Simulation summary

Compound & Space group & System & Theory & Remark & Ionization energy [eV] & experimental value \\
\hline
rock salt barium selenide(110) & Fm-3m & film thickness 9.4 Å & PBE+D3 & - & 3.97 & BaSe (cubic, Fm-3m): ionisation energy 4.7 eV (298 K, photoelectric threshold) \\
HfPt3S3Se5 & - & sheet & DFT-PBE & doubtful & 5.17 & - \\
rhombohedral strontium nitride fluoride (Sr2NF) & R-3m & (11-20) surface, film thickness 5.7 Å & AM05 & doubtful: the pseudopotential, basis or grid may have caused an error & 1.16 & - \\
wurtzite SnC & P63mc & (11-20) surface, 5.3 Å film, hydrogen-capped & DFT-PBEsol & - & 4.98 & - \\
monoclinic zirconium dioxide(010) & P21/c & film thickness 10.5 Å & DFT-PBE & - & 3.65 & - \\
monoclinic ordered InTe0.5Se0.25S0.25 & Pm & nanosheet, 2L & PBEsol+D3(BJ) & doubtful & 5.04 & - \\
triclinic Zr3Se2S4 & P-1 & nanosheet, 1 ML & PBE+D3(BJ) & - & 6.06 & - \\
orthorhombic ordered Mg0.6Zn0.4O(010) & Immm & film thickness 6.4 Å & HSE06@PBE & - & 6.50 & - \\
trigonal In2GaAs2Sb(11-20) & P3m1 & film thickness 8.8 Å & DFT-PBE & - & 4.81 & - \\
GeSb2Te4 & - & neutral Te-on-Ge antisite in a sheet, 28-atom cell & BLYP & doubtful & 4.11 & - \\
trigonal ordered GaTe0.5Se0.5 & P-3m1 & nanosheet, 2L & DFT (LDA) & - & 4.94 & - \\
BiSb3O4Br4 & - & sheet & DFT (LDA) & doubtful & 6.73 & - \\
vacancy-ordered double perovskite cesium tin(IV) chloride(111) & - & film thickness 18.6 Å & HSE06@PBE & - & 7.80 & - \\
stannic oxide (SnO2) & - & nanosheet & HSE06@PBE & - & 9.65 & - \\
CuPt-ordered In0.5Ga0.5Sb(11-20) & - & film thickness 11.4 Å & DFT-HSE06 & - & 4.90 & - \\
HfZrS2Se2 & Cm & sheet, 2 layers & HSE06@PBE & doubtful & 6.18 & - \\
monoclinic ordered Ge0.5Si0.5O2(010) & P21/c & film thickness 4.4 Å & HSE06@PBE & - & 10.03 & - \\
monoclinic cadmium tetraphosphide (CdP4) & P21/c & (010) surface, film thickness 10.2 Å & DFT-PBEsol & doubtful: the cells may differ in a second way, such as a distortion that only some of them made, so their differences needn't come from the stated change & 4.64 & - \\
trigonal GaBN2(11-20) & P3m1 & film thickness 8.6 Å & DFT-r2SCAN & - & 5.35 & - \\
β-gallium(III) nitride(110) & - & film thickness 14.6 Å & DFT-r2SCAN & - & 5.92 & GaN (P63mc): ionisation energy 7.5 eV (p-type; sum of electron affinity and band gap) \\
2H-cadmium(II) iodide & - & nanosheet, 3L & DFT (LDA) & - & 6.32 & - \\
ordered In0.5Ga0.5As & - & thin film exposing the (100) face, film thickness ca. 12 Å, Miller–Bravais indices {11-20} in the hexagonal parent, P substitution at the outermost As positions & DFT-PBEsol & - & 5.09 & - \\
Pt2SSe3 & P2/m & sheet, 1 layer & r2SCAN+rVV10 & - & 5.03 & - \\
trigonal In2NAs(11-20) & P3m1 & film thickness 7.7 Å & revPBE & - & 4.69 & - \\
monoclinic Na3In2CoO6(010) & C2/m & film thickness 9.4 Å & DFT-PBEsol & - & 3.65 & - \\
monoclinic BiSb3Se3Te3 & Pm & nanosheet, 1 ML & PBE+D3 & doubtful & 5.01 & - \\
KNaTe & Pnma & (001) surface, 9.4 Å film & DFT-PBE & - & 3.48 & - \\
cesium chloride (CsCl) & - & thin film exposing the (001) face, thickness ~14 Å, Ag replacing the outermost Cs atoms & DFT-HSE06 & - & 7.87 & - \\
monoclinic ordered GeS0.2Te0.8(010) & Cm & film thickness 8.1 Å & DFT-PBEsol & - & 4.63 & - \\
monoclinic ordered Sn0.5Ge0.5O2(010) & P21/c & film thickness 9.8 Å & DFT-PBEsol & - & 7.70 & - \\
rhombohedral KO3Br(11-20) & R3m & film thickness 8.9 Å & DFT-r2SCAN & - & 6.83 & - \\
TiCrBr3Cl3 & - & nanosheet & DFT-PBE & doubtful & 5.04 & - \\